First-principles data

We ran r2SCAN meta-GGA on Co$_2$NiZn$_8$ (No. 71) and found that its ⟨q$_{Bader}$⟩(Co) is -0.16 e, its ⟨q$_{Bader}$⟩(Ni) is -0.35 e and its ⟨q$_{Bader}$⟩(Zn) is 0.08 e.